Compound  Space group  Functional  Result
Y3Ti3O8Se2  P21/m  HSE06  theoretical energy band gap 1.61 eV
La2ScAu2  P4/mbm  r2SCAN  cell volume per atom 27.0 Å³ per atom
Sr2Ga5Al3  Ibam  r2SCAN  mean ε2 over 800–2500 nm (interband only, no Drude term) 26
SrMg2MoN4  Pmn2_1  r2SCAN  conduction-band density-of-states effective mass 6.4 mₑ; effective density of states in the conduction band at 300 K 4e+20 cm⁻³; energy distance from the lowest conduction band to the next 0.00 eV; m_h* 2.3 mₑ; m*_DOS,h 4.8 mₑ; effective density of states in the valence band at 300 K 2.7e+20 cm⁻³